DFT results

crystal, space group, functional, result
BaMoS3, Pm, r2SCAN meta-GGA, ρ_calc 3.98 g/cm^3; E_compound − E_competing phases 86 meV atom⁻¹; E_coh per atom 4.78 eV atom⁻¹
tetragonal FeLaNaO4, P4/nmm, r²SCAN+U, ρ_calc 5.19 g/cm^3; E_compound − E_competing phases 92 meV atom⁻¹; electronic DOS g(EF) 0.25 per eV per atom
tetragonal Mn4Li3N4, I-42m, r2SCAN meta-GGA, ρ_calc 4.44 g/cm^3; E_compound − E_competing phases 155 meV atom⁻¹; E_coh per atom 3.81 eV atom⁻¹; electronic DOS g(EF) 0.31 per eV per atom
monoclinic VScAsSe2, P21/m, r²SCAN+rVV10, ρ_calc 5.24 g/cm^3; E_compound − E_competing phases 59 meV atom⁻¹; E_coh per atom 4.81 eV atom⁻¹; electronic DOS g(EF) 0.19 per eV per atom
SrHf2CoP4, P21/m, r²SCAN+rVV10, ρ_calc 7.03 g/cm^3; E_compound − E_competing phases 78 meV atom⁻¹; E_coh per atom 5.44 eV atom⁻¹; electronic DOS g(EF) 0.33 per eV per atom
tetragonal PdNiSi, P4/nmm, r2SCAN meta-GGA, ρ_calc 7.79 g/cm^3; E_compound − E_competing phases 164 meV atom⁻¹; E_coh per atom 4.96 eV atom⁻¹; electronic DOS g(EF) 0.41 per eV per atom
rhombohedral Ti2CN, R-3m, r2SCAN meta-GGA, ρ_calc 5.16 g/cm^3; E_compound − E_competing phases 8 meV atom⁻¹; E_coh per atom 6.94 eV atom⁻¹; electronic DOS g(EF) 0.33 per eV per atom
tetragonal BeZnSe2, P41212, r²SCAN+rVV10, ρ_calc 4.71 g/cm^3; E_compound − E_competing phases 73 meV atom⁻¹; E_coh per atom 3.56 eV atom⁻¹